Simulation summary

Q: What does DFT-r2SCAN give for Ba2SrTi3O9 (#65) (+1.2% [100] uniaxial strain)?
A: The longest distance from Ti to its first shell of neighbours is 2.018 Å and the mean transverse strain is -0.265 %.

Task: estimate the BLYP result for Ni2PCl (#115) (remark: without LO-TO splitting).
Answer: top optical phonon 449 cm-1

Q: What does rev-vdW-DF2 give for AlB3N4 (#44) (remark: doubtful: it includes the strain energy of another functional's geometry)?
A: The energy of formation is -0.92 eV/atom.

Task: estimate the SevenNet-l3i5 (machine-learned potential) result for Ag2CuSb (Pmm2).
Answer: shear modulus (Hill average) 7.18 GPa and Young's modulus (Hill average) 20.87 GPa

Task: estimate the DFT (LDA) result for Nb5CN4 (#166) (under 5 GPa pressure).
Answer: density of states within about 0.2 eV of the Fermi level 0.414 states/eV per atom

Q: What does LAK give for TaNbRu2 (P4/mmm)?
A: The calculated band gap is 0.00 eV.

Q: What does DFT-PBE give for Li3Pb (#225)?
A: The energy of formation is -0.32 eV/atom.

Q: What does DFT-PBE give for SRO (SrRuO3) (#140)?
A: The net moment is 0.38 μB/atom.
Measurements on SrRuO3 (orthorhombic) find a saturation moment per atom of 0.28 μB (low temperature).